Simulation summary

We ran r2SCAN on calcium diantimonide (CaSb2) (space group P2_1/m) and found that its formation energy is -0.7 eV/atom.
We ran PW91 on an aluminum substitutional on silicon (site 1 of 2) in Sn2GeSi3N8 (space group C2) (1 in 6) and found that its M_tot per cell is 1 μ_B and its maximum spin magnetic moment on a single atom is 0.216 μ_B.
When a neutral nitrogen-site vacancy (next to 3 Nb and 3 Ti) in Ti2NbMoN4 (space group P-3m1) (32-atom cell) is calculated with r2SCAN, the density of electronic states g(E) within roughly 0.4 eV on either side of the Fermi level is 0.565 states/eV per atom.
We ran PBE+D2 on a two-dimensional structure of Sb2SSeTe (space group R3m) (1 layer) (remark: doubtful) and found that its valence band maximum below the vacuum level is 5.8 eV.
We ran PET-OMAD-S (machine-learned potential) on Al substituting for Si in WSi2 (space group Immm) (under -0.5% of biaxial strain in the (100) plane, 1 in 18) and found that its substitution energy is 0.3 eV.
When LaMo6S8 (space group R-3) is calculated with r2SCAN (remark: doubtful), the density of electronic states g(E) within roughly 0.4 eV on either side of the Fermi level is 0.298 states/eV per atom.
When Ag2Cr3Se5STe (space group P31m) is calculated with r2SCAN (remark: doubtful), the density of electronic states g(E) within roughly 0.4 eV on either side of the Fermi level is 0.431 states/eV per atom and the spin polarization around the Fermi energy is 63.64 %.
We ran PBEsol on a (1 0 1)-oriented Ce2BiO2 surface (space group I4/mmm) (3.8 Å film) and found that its surface energy is 0.9 J/m2.
We ran LDA on an arsenic substitutional on germanium (site 1 of 2) in Ge2Sn3 (space group C2/m) (1 in 12) and found that its density of electronic states g(E) within roughly 0.4 eV on either side of the Fermi level is 0.178 states/eV per atom.
When a neutral silicon-site vacancy in SnSi3Ge4 (space group P-43m) (32-atom cell) is calculated with PBEsol, the computed HOMO-LUMO energy gap ΔE_HL is 0.000 eV.
We ran rev-vdW-DF2 on a two-dimensional structure of MnBi2P2I2 (space group R-3m) (2 layers) (remark: doubtful) and found that its density of electronic states g(E) within roughly 0.2 eV on either side of the Fermi level is 0.146 states/eV per atom and its spin polarization around the Fermi energy is -13.99 %.
We ran PET-OMat-S (machine-learned potential) on Hf3VO8 (space group C222) and found that its maximum phonon frequency at Γ (simulation cell) is 802.8 1/cm.